First-principles data

- BaPt2Si (P63/mmc): GGA-PBEsol calculated band gap 0.0 eV
- Mg4SSe2Te (C222), P-4m2 order: SCAN calculated band gap 2.5 eV